An O atom (bonded to 1 In, 1 Ga and 2 Zn at 1.90 to 2.22 Å) in amorphous In-Ga-Zn oxide (In:Ga:Zn = 2:2:1) (defect-free, quenched sample 7) was studied in LAK on r2SCAN geometries (remark: such values missed their lab check; a learned potential made the glass), where its quadrupole coupling C_Q of ¹⁷O equals 1.13 MHz.
Within LAK on r2SCAN geometries, an O atom (bonded to 4 In; 2.56 Å from the defect) at an O vacancy (charge 0; the missing O was bonded to 2 In and 2 Zn; nearest metals In at 1.4 Å, Zn at 1.8 Å, Zn at 2.6 Å, In at 2.6 Å and Zn at 3.1 Å) in amorphous oxide with a metal composition of In:Ga:Zn = 5:1:3 (remark: such values missed their lab check; a learned potential made the glass) is found to have a quadrupole coupling C_Q of ¹⁷O of 4.42 MHz.
An O atom (bonded to 2 In and 1 Ga; to 2 In, 1 Ga and 1 Zn without the defect; 2.42 Å from the defect) at an O vacancy holding one H (charge -1; as H on metal; the missing O was bonded to 3 In; nearest metals In at 1.6 Å, In at 2.1 Å, In at 2.2 Å, Ga at 2.9 Å and Ga at 3.5 Å) in amorphous InGaZnO₄ quenched at 3 K/ps was studied in HSE06 on r2SCAN geometries (remark: such values missed their lab check; a learned potential made the glass; metals trap two of the electrons, and in HSE06 such forms are almost never as stable as charge +1), where its quadrupole coupling C_Q of ¹⁷O equals 3.95 MHz.
An O atom (bonded to 2 In and 1 Ga; to 3 In and 1 Ga without the defect; 2.33 Å from the defect) at an O vacancy (charge 0; the missing O was bonded to 2 In and 1 Ga; nearest metals Ga at 1.6 Å, In at 1.9 Å, In at 2.6 Å, In at 3.5 Å and In at 3.7 Å) in amorphous oxide with a metal composition of In:Ga:Zn = 3:1:1 was studied in DFT (r2SCAN) (remark: such values missed their lab check; a learned potential made the glass; it may ionize in a larger cell), where its quadrupole coupling C_Q of ¹⁷O equals 3.92 MHz and its field-gradient asymmetry η equals 0.28.
An O atom (bonded to 3 In and 1 Zn at 2.07 to 2.24 Å) in amorphous oxide with a metal composition of In:Ga:Zn = 2:1:3 (quenched structure 1, no defects) was studied in LAK on r2SCAN geometries (remark: such values missed their lab check; a learned potential made the glass), where its quadrupole coupling C_Q of ¹⁷O equals 2.87 MHz.
An O atom (bonded to 1 Ga and 3 Zn; 3.18 Å from the defect) at an O vacancy holding two H (charge +2; as one H on metal and a hydroxyl; the missing O was bonded to 2 Ga and 1 Zn; nearest metals Ga at 1.7 Å, Ga at 2.1 Å, Zn at 2.2 Å, Zn at 3.3 Å and Zn at 3.5 Å) in a-GaZnO (Ga:Zn = 1:1) was studied in DFT (r2SCAN) (remark: such values missed their lab check; a learned potential made the glass), where its quadrupole coupling C_Q of ¹⁷O equals 3.26 MHz and its field-gradient asymmetry η equals 0.63.
Within HSE06 on r2SCAN geometries, an O atom (bonded to 3 In and 1 Zn; 2.76 Å from the defect) at interstitial H (charge -1; as H on metal; nearest metals Zn at 1.7 Å, Zn at 1.8 Å, In at 2.4 Å, In at 3.2 Å and Ga at 3.2 Å) in amorphous oxide with a metal composition of In:Ga:Zn = 4:2:3 (remark: such values missed their lab check; a learned potential made the glass; usually not the lowest form at this charge; includes a lasting rearrangement of the glass) is found to have a quadrupole coupling C_Q of ¹⁷O of 2.30 MHz.
Within DFT (r2SCAN), an O atom (bonded to 1 In, 1 Ga and 2 Zn at 1.93 to 2.15 Å) in amorphous oxide with a metal composition of In:Ga:Zn = 1:3:6 (quenched structure 4, no defects) (remark: such values missed their lab check; a learned potential made the glass) is found to have a quadrupole coupling C_Q of ¹⁷O of -2.88 MHz and a field-gradient asymmetry η of 0.28.
An O atom (bonded to 2 Ga and 1 Zn; to 2 Ga and 2 Zn without the defect; 3.69 Å from the defect) at an O vacancy holding one H (charge +1; as H on metal; the missing O was bonded to 2 Ga and 1 Zn; nearest metals Ga at 1.8 Å, Zn at 1.9 Å, Zn at 2.5 Å, Ga at 3.2 Å and Zn at 3.6 Å) in a-GaZnO (Ga:Zn = 1:2) was studied in LAK on r2SCAN geometries (remark: such values missed their lab check; a learned potential made the glass; includes a lasting rearrangement of the glass), where its quadrupole coupling C_Q of ¹⁷O equals 2.93 MHz.
An O atom (bonded to 3 In at 2.08 to 2.12 Å) in glassy In₂O₃ (quenched structure 4, no defects) was studied in HSE06 on r2SCAN geometries (remark: such values missed their lab check; a learned potential made the glass), where its quadrupole coupling C_Q of ¹⁷O equals 2.61 MHz.
Within LAK on r2SCAN geometries, an O atom (neighbours Zn at 1.94 Å (which has 3 O), Zn at 2.00 Å (4 O), Zn at 2.00 Å (4 O), Zn at 2.09 Å (4 O); 2.35 Å from the defect) at an O vacancy (charge +2; the missing O was bonded to 4 Zn; nearest metals Zn at 2.0 Å, Zn at 2.4 Å, Zn at 2.4 Å, Zn at 2.5 Å and Zn at 3.2 Å) in a-InZnO (In:Zn = 1:5) (remark: such values missed their lab check; a learned potential made the glass; includes a lasting rearrangement of the glass) is found to have a quadrupole coupling C_Q of ¹⁷O of 2.50 MHz and a field-gradient asymmetry η of 0.66.
An O atom (bonded to 1 In, 1 Ga and 1 Zn at 1.84 to 2.15 Å) in amorphous oxide with a metal composition of In:Ga:Zn = 4:1:1 (quenched structure 4, no defects) was studied in HSE06 on r2SCAN geometries (remark: such values missed their lab check; a learned potential made the glass), where its quadrupole coupling C_Q of ¹⁷O equals 6.44 MHz.
An O atom (bonded to 2 In and 1 Zn; 3.04 Å from the defect) at interstitial H (charge -1; as H on metal; nearest metals In at 1.7 Å, In at 2.2 Å, Zn at 2.3 Å, Zn at 3.4 Å and In at 3.5 Å) in amorphous oxide with a metal composition of In:Ga:Zn = 10:1:1 was studied in HSE06 on r2SCAN geometries (remark: such values missed their lab check; a learned potential made the glass; usually not the lowest form at this charge; includes a lasting rearrangement of the glass), where its quadrupole coupling C_Q of ¹⁷O equals 5.10 MHz.
An O atom (bonded to 2 In and 1 Zn; 3.30 Å from the defect) at interstitial H (charge -1; as H on metal; nearest metals Zn at 1.7 Å, In at 1.9 Å, Zn at 2.5 Å, Zn at 3.2 Å and In at 3.3 Å) in a-InZnO (In:Zn = 1:1) was studied in DFT (r2SCAN) (remark: such values missed their lab check; a learned potential made the glass; usually not the lowest form at this charge), where its quadrupole coupling C_Q of ¹⁷O equals 5.53 MHz and its field-gradient asymmetry η equals 0.72.
An O atom (bonded to 3 In and 1 Zn at 2.09 to 2.29 Å) in amorphous In-Ga-Zn oxide (In:Ga:Zn = 3:1:2) (defect-free, quenched sample 2) was studied in r2SCAN with semicore states (remark: such values missed their lab check; a learned potential made the glass), where its quadrupole coupling C_Q of ¹⁷O equals 4.08 MHz.
An O atom (bonded to 1 In and 2 Ga; 3.62 Å from the defect) at an O vacancy holding one H (charge -1; as H on metal; the missing O was bonded to 1 Ga and 3 Zn; nearest metals Zn at 1.7 Å, Zn at 1.8 Å, Zn at 2.3 Å, Ga at 2.8 Å and In at 3.5 Å) in amorphous In-Ga-Zn oxide (In:Ga:Zn = 1:2:1) was studied in HSE06 on r2SCAN geometries (remark: such values missed their lab check; a learned potential made the glass; metals trap two of the electrons, and in HSE06 such forms are almost never as stable as charge +1), where its quadrupole coupling C_Q of ¹⁷O equals 5.52 MHz.